## Pd$_2$Al(001) slab in Pnma, 15.6 Å slab
LDA results
remark: doubtful: it includes the strain energy of another functional's geometry
surface energy σ: 2.1 J/m2

## Sc3Ir2Cu in P4/mmm, (110) surface, 4.4 Å film
BEEF-vdW results
remark: doubtful: it includes the strain energy of another functional's geometry
surface energy σ: 1.4 J/m2

## KTl$_2$Br$_3$(010) slab in Immm, 16.4 Å slab
LDA results
remark: doubtful: it includes the strain energy of another functional's geometry
surface energy σ: 0.1 J/m2

## Y$_3$RhNi(110) slab in P2$_1$/m, 13.7 Å slab
GGA-PBEsol results
surface energy σ: 1.4 J/m2

## La2O3 in R-3c, (0001) surface, 7.7 Å film
HISS+SOC results
remark: doubtful: it includes the strain energy of another functional's geometry
surface energy σ: 1.1 J/m2

## Sc2AuGa3 in P3m1, (11-20) surface, 10.8 Å film
GGA-PBEsol results
surface energy σ: 1.5 J/m2

## Ba$_2$CaS$_3$(100) slab in Immm, 4.3 Å slab
HSE results
surface energy σ: 0.5 J/m2

## Lu2Zr2O7 in C2/m, (110) surface, 5.4 Å film
HSE results
surface energy σ: 1.2 J/m2

## Hf2MoRu in P4/mmm, (110) surface, 11.4 Å film
r²SCAN results
surface energy σ: 2.5 J/m2

## PdCu3 in P63/mmc, (10-10) surface, 9.0 Å film
r²SCAN results
surface energy σ: 1.6 J/m2

## ScCuIn in P-62m, (10-10) surface, 6.3 Å film
GGA-PBEsol results
surface energy σ: 1.6 J/m2

## Fe3Co3Ni in I4mm, (110) surface, 6.9 Å film
PET-OMat-S (machine-learned potential) results
surface energy σ: 2.5 J/m2

## Ga$_5$P$_2$Sb$_3$(010) slab in Imm2, 10.3 Å slab
r²SCAN results
surface energy σ: 0.6 J/m2

## MnCo$_5$Zn$_2$(100) slab in I4/mmm, 8.0 Å slab
HSE results
remark: doubtful: it includes the strain energy of another functional's geometry
surface energy σ: 1.5 J/m2

## WPt$_2$(001) slab in Cmcm, 11.3 Å slab
HSE03 results
remark: doubtful: it includes the strain energy of another functional's geometry
surface energy σ: 2.2 J/m2

## InAs(001) slab in P4$_2$/mnm, 6.5 Å slab
PBEsol+D3(BJ) results
remark: doubtful: it includes the strain energy of another functional's geometry
surface energy σ: 0.8 J/m2
expt.: InAs (F-43m): surface energy 0.43 J/m² (single crystal, (110) face, indentation)

## HfPdNiAl in P-6m2, (11-20) surface, 8.3 Å film
r²SCAN results
surface energy σ: 2.0 J/m2

## Pd$_5$Sn(110) slab in Cmme, 9.1 Å slab
HSE results
remark: doubtful: it includes the strain energy of another functional's geometry
surface energy σ: 1.3 J/m2

## CsYbI$_3$(100) slab in Pnma, 8.6 Å slab
HSE results
remark: doubtful: it includes the strain energy of another functional's geometry
surface energy σ: 0.2 J/m2

## Sr$_2$Ni$_3$(100) slab in Immm, 6.3 Å slab
HSE results
remark: doubtful: it includes the strain energy of another functional's geometry
surface energy σ: 0.8 J/m2

## Zn$_2$SnSiAs$_4$(100) slab in I-42m, 8.5 Å slab
r²SCAN results
surface energy σ: 0.9 J/m2

## HfZrAg(110) slab in P4/mmm, 6.8 Å slab
GGA-PBEsol results
surface energy σ: 2.0 J/m2

## Ag$_2$Cu(110) slab in Fmmm, 7.6 Å slab
r²SCAN results
surface energy σ: 1.3 J/m2

## PdSn$_4$(100) slab in P4/nbm, 12.9 Å slab
LDA results
remark: doubtful: it includes the strain energy of another functional's geometry
surface energy σ: 0.9 J/m2

## MgSc$_3$Zn(001) slab in Cmcm, 9.4 Å slab
PET-OMat-S (machine-learned potential) results
surface energy σ: 1.0 J/m2

## LiP(010) slab in P2$_1$/c, 9.8 Å slab
HSE results
remark: doubtful: it includes the strain energy of another functional's geometry
surface energy σ: 0.8 J/m2

## CaZnGe in P-6m2, (11-20) surface, 6.3 Å film
vdW-DF3-opt2 results
remark: doubtful: it includes the strain energy of another functional's geometry
surface energy σ: 1.2 J/m2

## MoNiB$_2$(010) slab in P2$_1$/m, 12.1 Å slab
GGA-PBEsol results
surface energy σ: 3.5 J/m2

## Al$_5$P$_3$AsSb(11-20) slab in R3m, 8.0 Å slab
LDA results
remark: doubtful: it includes the strain energy of another functional's geometry
surface energy σ: 0.8 J/m2

## Ta$_4$AlSi(100) slab in I422, 12.4 Å slab
HSE results
remark: doubtful: it includes the strain energy of another functional's geometry
surface energy σ: 3.2 J/m2

## AgCd$_2$GaSe$_4$(100) slab in I-42m, 15.0 Å slab
GGA-PBEsol results
surface energy σ: 0.6 J/m2

## BaSi$_2$(10-11) slab in P6/mmm, 17.3 Å slab
HSE results
remark: doubtful: it includes the strain energy of another functional's geometry
surface energy σ: 0.2 J/m2